{"compound": "4H-carborundum", "space_group": "P6_3mc, #186", "system": "B–Cl defect pair (B_C–Cl_C), 4H polytype, charge +1, spin 1/2, on the hexagonal site of C and the quasi-cubic site of C, about Cs symmetry, nucleus: C with 4 Si at 1.88 to 1.89 Å, 4.36 Å from the atom with the most spin, mean of 2 alike", "method": "HSE06", "smallest-magnitude principal component of the carbon-13 HFC tensor [MHz]": 21.7, "A(¹³C) principal value (second largest in magnitude) [MHz]": 21.7, "principal ¹³C hyperfine coupling constant of largest magnitude [MHz]": 25.8, "core contribution to A_iso(¹³C) [MHz]": -0.89}
{"compound": "C", "space_group": "Fd-3m", "system": "Na on C's site, charge 0, spin 3/2, about Td symmetry, nucleus: C with 4 C at 1.54 to 1.55 Å, 2.54 Å from the atom with the most spin, mean of 12 alike", "method": "HSE06", "smallest-magnitude principal component of the carbon-13 HFC tensor [MHz]": 2.76, "A(¹³C) principal value (second largest in magnitude) [MHz]": 4.05, "principal ¹³C hyperfine coupling constant of largest magnitude [MHz]": 4.11, "core contribution to A_iso(¹³C) [MHz]": -0.68}